DFT results

Task: estimate the DFT (PBEsol) result for a (001) film of Hf2Ta3 (about 9 Å thick ({433} on the underlying cubic axes), with Ti for the outermost Hf).
Answer: ⟨d_NN⟩ 2.701 Å, thickness between the outermost atoms 7.669 Å and first-neighbor distance from a substitutional site to the film's host atoms 2.740 Å